When CH3C(O)O on Cu(111) is calculated with RPBE//rev-vdW-DF2 (remark: the same calculation in rev-vdW-DF2 missed its lab check), the formation energy (against CH4(g), H2O(g) and H2(g)) is 2.70 eV. When wurtzite GaN alloyed with Zn and Zr at 16.7% and 16.7% of the cation sites, respectively ((0001) film, in-plane biaxial strain 0%, a single quasi-random Ga32Zn8Zr8N48 configuration) is calculated with r2SCAN+rVV10, the mean Born effective charge of N (perpendicular to c) is -2.79 e and the mean Born effective charge of N (along c) is -2.95 e. When the band of the bend of OH bonded to two Ga (mixed with the bend of OH bonded to Ga; the 5th highest in wavenumber of 6 such; 5 modes per cell) on hydroxylated (010) β-Ga2O3 (OH coverage: 5.8 nm⁻² terminal, 5.8 nm⁻² bridging) (1.4 nm² surface cell) is calculated with r2SCAN+rVV10 (remark: such values missed their lab check in r2SCAN+rVV10; noisy force constants), the harmonic wavenumber (intensity-weighted mean) is 848 cm-1 and the harmonic wavenumber with D in place of H is 615 cm-1. We ran r2SCAN meta-GGA on W on the Ti site at the (011) twin boundary in C54 TiSi2 (A = 1.13 nm² per solute, unit cell set with c > b > a) (remark: not checked against measurements) and found that its Rice-Wang change in the work of separation per solute atom (negative if embrittling) (solute at its most stable site on either fracture surface) is -0.10 eV, its change in the work of separation per area (solute at its most stable site on either fracture surface) is -0.01 J/m² and its free-surface segregation energy from a substitutional site in bulk TiSi2 (negative if bound) (solute at its most stable site on either fracture surface) is -0.01 eV. When HfCl4 adsorbed on α-cristobalite SiO2(101) with 4.9 NH2 per nm² (coverage 0.61 per nm², intact) is calculated with RPA@PBEsol//r2SCAN+rVV10 (remark: not checked against measurements; the surface is metastable, as it has a lower form), the adsorption energy (negative if bound) is -1.51 eV. When vanadium (V, which isn't a vacancy) on Zn's site in ZnInGaO4 (space group R3m) is calculated with HSE06 hybrid DFT, the distance from the V atom to its nearest neighbour, O (charge +3) is 1.72 Å, the displacement of the V atom from the lattice site (charge +3) is 0.04 Å, the distance from the V atom to its nearest neighbour, O (charge +2) is 1.77 Å, the displacement of the V atom from the lattice site (charge +2) is 0.12 Å, the distance from the V atom to its nearest neighbour, O (charge +1) is 1.91 Å and the displacement of the V atom from the lattice site (charge +1) is 0.14 Å. When aluminum (110) surface, bare before adsorption, with 26.7 × 10¹⁴ H atoms/cm² adsorbed (0.90 nm² supercell) is calculated with r2SCAN+rVV10 (remark: a rebuilt layer, which a real surface needn't reach; from a provisional projection), the mean H-Al ICOHP (added H bonded to 2 Al) is -3.23 eV and the mean H-Al bond order ICOBI (added H bonded to 2 Al) is 0.41. We ran r2SCAN meta-GGA on S substituting for Ti at the metastable form of the coincidence interface of C54 TiSi2(001) with N-terminated wurtzite AlN(000-1) (one solute in every 0.79 nm², 4:9 surface cells coincident, 0.1° twist, AlN lattice strained by 2.5% and 1.9%, axes ordered from a (shortest) to c (longest)) (remark: not checked against measurements; an idealized interface, with no sites tried inside the AlN; the clean interface may be only metastable; the fracture surfaces are metastable; the conductor would break within itself first) and found that its free-surface segregation energy from a substitutional site in bulk TiSi2 (negative if bound) (solute on the TiSi2 fracture surface) is -4.86 eV. When the model's 40 Ti atoms bonded to six N in the electrode in a stack of monoclinic HfO2(001) slab contacted on both sides by TiN(111) is calculated with PBEsol on r2SCAN geometries (remark: atoms' shifts narrowly missed their lab check; one small model of the interface), the mean initial-state Ti 2p binding-energy shift (relative to the mean line inside the electrode) is 0.00 eV, the lowest initial-state Ti 2p binding-energy shift (relative to the mean line inside the electrode) is -0.11 eV and the highest initial-state Ti 2p binding-energy shift (relative to the mean line inside the electrode) is 0.14 eV. We ran a collision-limit estimate on ωB97M-V//PBE0-D3(BJ) on the gas-phase reaction NiCl2(tmeda) → NiCl2 + tmeda (tmeda: tetramethylethylenediamine) (remark: not checked against measurements; unsure, as CCSD(T) disagrees) and found that its log10 of an upper bound on the high-pressure rate constant in s⁻¹ (200 °C) is -6.5, its log10 of an upper bound on the high-pressure rate constant in s⁻¹ (300 °C) is -2.2 and its log10 of an upper bound on the high-pressure rate constant in s⁻¹ (400 °C) is 0.9. We ran r2SCAN + T-matrix and Boltzmann transport on a silicon atom occupying an indium lattice site in bixbyite In2O3 (space group Ia-3, cubic) (1 × 10²⁰ cm⁻³ defects in the +1 charge state on S6 indium sites, excluding phonon scattering by free carriers) (remark: this method missed its lab check on dopants that give free carriers; the defect's scattering is probably a little low) and found that its reduction of the lattice thermal conductivity at 300 K is 8.2 % and its added thermal resistivity at 300 K is 6.6 m K/kW. We ran RPBE//rev-vdW-DF2 on the reaction 1/2 [Cu(Me-amd)]2(g) + 8/3 [AlH(CH3)2]2(g) → CuAl(s) + 1/3 Al(Me-amd)(CH3)2(g) + 2/3 AlH2(Me-amd)(g) + 10/3 Al(CH3)3(g) + 2 H2(g) (Me-amd: N,N'-dimethylacetamidinate) (remark: this method missed its lab check, putting depositions too far uphill) and found that its electronic reaction energy is -0.27 eV, its reaction free energy with each gas at 1 bar (200 °C) is -2.81 eV, its reaction free energy with each gas at 1 bar (300 °C) is -3.29 eV and its reaction free energy with each gas at 1 bar (400 °C) is -3.78 eV. When cleavage fracture along a (100) sheet of H_i defects in Mo (space group Im-3m, cubic) (10.07 H atoms/nm² (1 per primitive in-plane cell), charge-neutral supercell, cleaved between atomic layers 1.58 Å apart) is calculated with RPBE on rescaled r2SCAN geometries (remark: not checked against measurements; may be of another magnetic state; may depend on the slab's thickness), the relaxed work of separation (both faces together) is 4.21 J/m². We ran r2SCAN-D4//ωB97X-D3(BJ) on the gas-phase electron-impact dissociative ionization e + NbOBr3 → NbOBr2⁺ + Br + 2e (remark: not checked against measurements) and found that its thermochemical threshold energy at 0 K is 12.31 eV. We ran r2SCAN meta-GGA on C at the Cu(111)/TaN(0001) coincidence interface with Ta-terminated WC-type TaN (solute replacing Cu, d = 0.3 Å from the interface plane, solute density 1/0.66 nm⁻², coincidence cell 4:3, twist 30°, ε(TaN) = -0.6%, -0.6%) (remark: not checked against measurements; an idealized interface, with no sites tried inside the TaN; the two sides sheared, so it depends on the coverage) and found that its segregation energy from an interstitial site in bulk Cu (negative if bound) is -1.05 eV. When gaseous B(allyl)Me2 (name: (allyl)dimethylborane) is calculated with r2SCAN-D4//ωB97X-D3(BJ) (remark: not checked against measurements; the ion is at best metastable), the adiabatic electron affinity is -0.50 eV and the anion vertical detachment energy is 1.35 eV.